DFT results

CsTmS2 in R-3m, Mg on Tm's site | r2SCAN+rVV10 with HSE06 band edges (remark: 4f levels left out) | ε(0/-) − Ev 0.59 eV | Ec − ε(0/-) 2.41 eV
pyroxene ZnCaGe2O6, (11-1) face, top layer Ge, then O, from the bulk band edges | HSE | electron affinity (EA) 3.5 eV
Ca7LiGe3H3 in Pnma, substitutional Co impurity at the Li site | HSE (remark: further charges may be stable) | ε(+/0) − Ev 0.10 eV | Ec − ε(+/0) 1.14 eV
Ta2Pr2O7Cl2 in C2/m, (100) face, top layer Cl (out of OCl), then Pr, O (out of OCl) and O | r²SCAN | outward relaxation of surface Cl atoms relative to the slab center -0.14 Å